We ran harmonic transition-state theory on r²SCAN+rVV10//rev-vdW-DF2 on the reaction Ru(C2H5)Cp(CO)2* + O* → Ru(C2H5)Cp(CO)* + CO2* on Ru(0001) (remark: the same calculation in rev-vdW-DF2 missed its lab check on barriers; the saddle is only one stage's, and another may be higher; DFT didn't follow the whole path) and found that its log10 of the forward rate coefficient in s⁻¹ per surface site at 200 °C, for unit coverages of the reactants is -5.2, its log10 of the forward rate coefficient in s⁻¹ per surface site at 300 °C, for unit coverages of the reactants is -2.1, its log10 of the forward rate coefficient in s⁻¹ per surface site at 400 °C, for unit coverages of the reactants is 0.0 and its 300 °C reverse rate constant per site at unit coverages, log10(k/s⁻¹) is 4.0.